DFT results

With ωB97M-V/SMD//B3LYP-D4, we obtain for the reaction of H3PO4 with Zr(OH)3–OZr(OH)3 (model compound for ZrO2) that cleaves the Zr–O linkage in aqueous solution (with 3 extra explicit water molecules and 1 M etchant, route where the new group first attaches to the metal) (remark: this method missed its lab check; includes the metal's uptake of water; the metal may hold too few waters; forms with a further bridge, which can be much lower, were left out) a Gibbs energy of the product complex relative to the separated reactants (25 °C) of -114.4 kJ/mol.
With PBE0-D3(BJ)/SMD//B3LYP-D4, we obtain for the aqueous cleavage of the In-P bond of In(OH)2(H2O)-PH2 (a cluster model of InP) by water (2 further explicit waters, in pure water, hydrolysis) (remark: this method missed its lab check; includes the metal's uptake of water; the metal may hold too few waters) a Gibbs energy of the product complex relative to the separated reactants (25 °C) of 38.5 kJ/mol.
Calculations on the attack of the HO2⁻ anion on the Si-N bond of the silicon nitride model cluster Si(NHSiH3)(NH2)2-NH2 in aqueous solution, cleaving it with the O-O bond of the anion preserved (3 additional explicit water molecules, 1 M etchant, associative mechanism) with LC-ωPBE-D3(BJ)/SMD//B3LYP-D4 (remark: this method missed its lab check) yield a Gibbs energy of the product complex relative to the separated reactants (25 °C) of -18.1 kJ/mol.
Calculations on the breaking of the silicon–germanium bond of SiH3-GeH3, a cluster mimicking SiGe, by the F⁻ anion with the NH4⁺ cation in water (3 extra explicit H2O, [preassociated etchant] = 1 M, associative mechanism) with ωB97M-V/SMD//B3LYP-D4 (remark: this method missed its lab check) yield a Gibbs energy of the product complex relative to the separated reactants (25 °C) of -22.9 kJ/mol.
Calculations on acid hydrolysis of the Si–O bond in the SiO2 cluster model Si(OH)2F-OSi(OH)3 by aqueous H3O⁺ (6 additional explicit water molecules, 1 M etchant, associative mechanism) with PBE0-D3(BJ)/SMD//B3LYP-D4 (remark: this method missed its lab check; probably too high, as the hydronium must stay beside the bond) yield a Gibbs energy of the product complex relative to the separated reactants (25 °C) of 18.5 kJ/mol.
Calculations on the aqueous cleavage of the Al-O bond of Al(OH)2(H2O)-OAl(OH)2(H2O) (a cluster model of Al2O3) by acid hydrolysis with H3O⁺ (3 further explicit waters, etchant at 1 mol/L, hydrolysis) with PBE0-D3(BJ)/SMD//B3LYP-D4 (remark: this method missed its lab check; includes the metal's uptake of water; the metal may hold too few waters; forms with a further bridge, which can be much lower, were left out) yield a Gibbs energy of the product complex relative to the separated reactants (25 °C) of -20.6 kJ/mol.
With ωB97M-V/SMD//B3LYP-D4, we obtain for acid-mediated hydrolysis of the silicon–chlorine bond by aqueous H3O⁺ on a halogen-etched silicon surface modeled as a Si(SiH3)3–Cl cluster (1 extra explicit H2O, 1 M etchant, direct path, no adduct) (remark: this method missed its lab check; a structure keeps a stray imaginary mode; with so few waters the separated reactants lie too high, so the etchant seems too reactive) a Gibbs energy of the product complex relative to the separated reactants (25 °C) of 78.5 kJ/mol.
With PBE0-D3(BJ)/SMD//B3LYP-D4, we obtain for the aqueous cleavage of the Si-N bond of Si(OH)2F-NHSiH3 (a cluster model of silicon nitride) by HF2⁻ with NH4⁺ (3 further explicit waters, etchant at 1 mol/L, its parts already together, associative path) (remark: this method missed its lab check) a Gibbs energy of the product complex relative to the separated reactants (25 °C) of -32.6 kJ/mol.
Calculations on the aqueous cleavage of the Si-O bond of Si(OSiH3)2(O⁻)-OSiH3 (a cluster model of SiO2 in an alkali) by water (helped by H3PO4) (3 further explicit waters, etchant at 1 mol/L, associative path) with LC-ωPBE-D3(BJ)/SMD//B3LYP-D4 (remark: this method missed its lab check) yield a Gibbs energy of the product complex relative to the separated reactants (25 °C) of -38.3 kJ/mol.
Calculations on the cleavage of the Sn-O bond in SnF3-OSi(OH)3 (a model cluster for Sn silicate) by aqueous HF (with 3 extra explicit water molecules and 1 M etchant, route where the new group first attaches to the metal) with r2SCAN-D4/SMD//B3LYP-D4 (remark: this method missed its lab check; includes the metal's uptake of water; the metal may hold too few waters; forms with a further bridge, which can be much lower, were left out) yield a Gibbs energy of the product complex relative to the separated reactants (25 °C) of -133.9 kJ/mol.
Calculations on SiF3–SnH3 + H2O (aqueous Si–Sn cleavage, SiGeSn cluster model) (model with 3 extra explicit waters, reacting associatively in pure water) with ωB97M-V/C-PCM//B3LYP-D4 (remark: this method missed its lab check) yield a Gibbs energy of the product complex relative to the separated reactants (25 °C) of -65.7 kJ/mol.
Calculations on the breaking of the Si-O bond in a cluster model of SiO2, Si(OH)F2-OSiH3, on reaction with OH⁻ in the aqueous phase (6 additional explicit water molecules, 1 M etchant, associative mechanism) with LC-ωPBE-D3(BJ)/SMD//B3LYP-D4 (remark: this method missed its lab check) yield a Gibbs energy of the product complex relative to the separated reactants (25 °C) of -30.9 kJ/mol.